Computed values

| formula | symmetry | method | result |
|---|---|---|---|
| tetragonal hafnium germanate | I4₁md | HSE06@PBE | calculated band gap Eg 3.7 eV |
| NiAgCu2 | I4/mmm | GGA-PBEsol | min. optical phonon freq. at Γ (imag. as negative) 148.6 cm^-1; phonon-limited in-plane resistivity ρab at 300 K 2.862 micro-ohm cm; phonon-induced electrical resistivity in the c direction at 300 K 2.161 micro-ohm cm; electron-phonon interaction constant lambda 0.082; electron mean free path (EMFP) at 300 K 37.49 nm |
| Mo3ZrN4 | P-6m2 | GGA-PBEsol | electrical resistivity at 300 K 50 micro-ohm cm |
| rhombohedral F₆MgPd | R3̄ | HSE06@PBE | calculated direct band gap 4.194 eV |